cubic Y3ScGa4 (space group No. 229)
functional: PET-OMAD-S (machine-learned potential)
lowest zone-centre optic mode frequency (negative when imaginary): 44.72 1/cm

hexagonal Bi2CuAgO4 (space group No. 187), fixed Y2CuAgO4 cell
functional: hybrid DFT (HSE06)
calculated band gap: 1.42 eV

tetragonal Ni3Li (space group No. 139)
functional: DFT (LDA)
remark: doubtful: it includes the strain energy of another functional's geometry
ΔHf: 0.05 eV atom⁻¹

tetragonal FePd4Ni4 (space group No. 139), under biaxial strain of -1.5% in the (110) plane
functional: PBEsol+DMFT
maximum dynamically screened moment of a d shell in the paramagnetic state: 2.909 Bohr magnetons
largest instantaneous d-shell magnetic moment: 3.032 Bohr magnetons